First-principles data

KTlCl2 (P4/mmm) / DFT (r2SCAN) (remark: doubtful: it includes the strain energy of another functional's geometry) / energy of mixing from KCl and TlCl in the Fm-3m structure: -1.91 meV/atom